First-principles data

Ta3Zn3N (Fd-3m), neutral vacant N site, in the nitrogen-rich limit | r²SCAN | defect formation energy: 3.1 eV
Na4BaGe2Si10B2O30 (P-1), neutral vacant O site, in the oxygen-rich limit | r²SCAN | defect formation energy: 5.0 eV
Ba2GeTe2Se2 (P2_1/m), neutral vacant Te site, in the tellurium-rich limit | r2SCAN+rVV10 | defect formation energy: 1.3 eV
CaPbSe2 (P4/mmm), neutral vacant Pb site, in the lead-rich limit | r2SCAN+rVV10 | defect formation energy: 1.9 eV
TaV2C (Cmcm), neutral vacant C site, in the carbon-rich limit | r²SCAN | defect formation energy: 3.6 eV
Ca2Pt2Si (Fdd2), neutral vacant Ca site, in the calcium-rich limit | r²SCAN | defect formation energy: 2.2 eV
CuInOS (C2/m), neutral vacant Cu site, in the copper-rich limit | r²SCAN | defect formation energy: 0.0 eV
Li2ZrTeO6 (R3), neutral vacant O site, in the oxygen-rich limit | HSE | defect formation energy: 2.9 eV
CaInN (P4/nmm), neutral N vacancy, N-rich | r²SCAN | defect formation energy: 0.5 eV
Cu3Mn3O8 (C2/m), neutral vacant O site, in the oxygen-rich limit | r²SCAN | defect formation energy: 3.0 eV
SrYO (C2/m), neutral vacant O site, in the oxygen-rich limit | r2SCAN+rVV10 | defect formation energy: 6.8 eV
CuZnGaSe3 (Cm), neutral vacant Se site, in the selenium-rich limit | HSE | defect formation energy: 2.7 eV